Simulation summary

Within r²SCAN+rVV10, a neutral Ge vacancy (V_Ge) in Sn2Ge4Te7 (R-3m) (Ge-rich) is found to have an energy of formation of 0.49 eV.
A neutral Fe vacancy (V_Fe) in Fe2Pd6Cu (Fmmm) (Fe-rich) was studied in DFT-r2SCAN, where its energy of formation equals 1.27 eV.